First-principles data

YMoB4 in Pbam by DFT (r2SCAN) -> electronic permittivity 30.1, ionic permittivity 5.85, refractive index 5.48, birefringence 0.456, reflectance below the gap 0.478, electronic polarisability 13.7 Å³ per formula unit
Ba2ZnV2O8 in P21/c by DFT (r2SCAN) -> electronic permittivity 3.57, ionic permittivity 7.31, refractive index 1.89, birefringence 0.030, reflectance below the gap 0.095, electronic polarisability 21.8 Å³ per formula unit
CsZn2BO3Cl2 in R32 by hybrid DFT (HSE06) -> electronic permittivity 2.36, refractive index 1.53, birefringence 0.003, reflectance below the gap 0.045, electronic polarisability 15.5 Å³ per formula unit
γ-CoV2O6 in P-1 by hybrid DFT (HSE06) -> electronic permittivity 5.12, refractive index 2.26, birefringence 0.184, reflectance below the gap 0.150, electronic polarisability 13.7 Å³ per formula unit